{"compound": "MoReTe4", "system": "sheet", "method": "DFT-LDA", "WF [eV]": 4.69}
{"compound": "SiGe", "space_group": "Cm", "method": "GGA-PBE", "d_min(Ge–first shell) [Å]": 2.387, "longest Ge–neighbour distance in the first coordination sphere [Å]": 2.508}
{"compound": "BaAl₂PbO₆", "space_group": "I4̄2m", "method": "GGA-PBEsol", "E_f [eV/atom]": -2.27}
{"compound": "Sr2H3I", "space_group": "P-3m1", "system": "-1% uniaxial strain along [1-100]", "method": "GGA-PBE", "lowest zone-center optical phonon frequency (negative if imaginary) [cm⁻¹]": 66.53, "average high-frequency dielectric constant": 4.552, "isotropically averaged refractive index n(λ → ∞)": 2.134}